{"formula": "Al3Ni2", "sg": "P-3m1, trigonal", "case": "K_{Ni} defect, rich limits from the elemental reference phases or the onset of spontaneous vacancy formation, neglecting secondary compound phases", "xc": "r2SCAN meta-GGA", "remark": "not checked against measurements", "heat of solution of bulk potassium at the Ni-rich limit [eV]": 6.70, "heat of solution of bulk potassium at the Al-rich limit [eV]": 5.10}